## Ga2Se2Te [R-3m, No. 166]
LDA results
c33: 44.49 GPa
c44: 12.67 GPa